Computed values

formula & symmetry & case & experiment & functional & remark & E_form [eV atom⁻¹] \\
\hline
Hg2AgBSe4 & I-4, No. 82 & - & - & hybrid DFT (HSE06) & doubtful: it includes the strain energy of another functional's geometry & -0.21 \\
AuAgBaF12 & Pmm2, No. 25 & - & - & mBEEF & doubtful: it includes the strain energy of another functional's geometry & -1.64 \\
ordered Cd0.5Zn0.5Se & R3m, No. 160 & - & - & DFT (r2SCAN) & - & -0.77 \\
Nb2Te & P4/nmm, No. 129 & - & - & r²SCAN+D3(BJ)-ATM & - & -0.35 \\
Ni3V4 & P6/mmm, No. 191 & - & - & DFT (r2SCAN) & - & -0.19 \\
ordered Sn0.25Ge0.75Te & Cmc2_1, No. 36 & - & - & rev-vdW-DF2 & - & -0.11 \\
Cd6K3Rb3As4P2 & C2/m, No. 12 & - & - & DFT (r2SCAN) & - & -0.51 \\
CoSe2 & C2/m, No. 12 & - & CoSe2 (Pa-3): formation enthalpy = -105.5 kJ/mol (298.15 K, selected mean of calorimetric and electrochemical cell values) & DFT (PBEsol) & - & -0.40 \\
Rh2SrO6 & P-31m, No. 162 & - & - & DFT (LDA) & doubtful: it includes the strain energy of another functional's geometry & -1.63 \\
CsRb3Au4 & R-3m & - & - & AM05 & doubtful: it includes the strain energy of another functional's geometry & -0.09 \\
Sb2Te5 & C2/m, No. 12 & isolated sheet, thickness 1 layer & - & optB86b-vdW & doubtful: it includes the strain energy of another functional's geometry & 0.16 \\
VNbB & I4/mmm, No. 139 & - & - & rVV10+SOC & - & -0.51 \\
InPbCsBr5Cl & P1, No. 1 & - & - & DFT (PBEsol) & - & -1.26 \\
AlCu2Mn Heusler alloy & - & - & - & TM & doubtful: it includes the strain energy of another functional's geometry & -0.14 \\
CoRh2Hf3 & P4/mmm, No. 123 & - & - & DFT (PBEsol) & - & -0.67 \\
Al3InSb2As2 & P1, No. 1 & - & - & DFT (PBEsol) & - & -0.20 \\